DFT results

GGA-PBEsol run on Ni5CoFe2 (space group Pmmm, no. 47) finished: DOS within ~0.4 eV of EF = 0.792 states/eV per atom, near-EF spin polarization = -51.38 %, maximum local spin moment = 2.768 Bohr magnetons
r²SCAN run on Nb3CN2 (space group Amm2), V substituting for Nb (next to 6 N), 16.7% V (remark: doubtful: the average over energy may be far from the value at the Fermi level itself, and can even change the other way) finished: DOS within ~0.4 eV of EF = 0.426 states/eV per atom
GGA-PBEsol run on NiAgCu2 (space group P21/m), Li substituting for Cu (next to 9 Cu and 3 Ni), 25% Li finished: DOS within ~0.4 eV of EF = 0.573 states/eV per atom
PBE+D3(BJ) run on CuBrI (space group P-4m2), Te substituting for Br, 1 in 8 finished: DOS within ~0.4 eV of EF = 0.912 states/eV per atom
GGA-PBEsol run on TiNbCN (space group P-6m2), Mn substituting for Ti (next to 5 N), 11.1% Mn finished: DOS within ~0.4 eV of EF = 0.456 states/eV per atom, near-EF spin polarization = -7.62 %, net spin magnetisation per cell = 3.049 Bohr magnetons, maximum local spin moment = 2.779 Bohr magnetons
r²SCAN run on ordered Zr0.4Ti0.6N (space group C2/m, no. 12) finished: DOS within ~0.4 eV of EF = 0.405 states/eV per atom
GGA-PBEsol run on W4GeSi7 (space group Amm2), neutral W vacancy (next to 3 Ge and 7 Si), 36-atom cell finished: DOS within ~0.4 eV of EF = 0.143 states/eV per atom
r²SCAN run on cubic RuTe2, O(i)^0, 24 atoms per supercell finished: DOS within ~0.4 eV of EF = 0.079 states/eV per atom